Calculated properties

tetragonal PbTiO₃ in P4mm, Cr-on-Pb substitution (CrPb); DD-RSH-CAM (remark: this charge state isn't settled); shortest Cr–O bond length, q = -2 1.97 Å; Cr dopant offset from the lattice site at q = -2 1.13 Å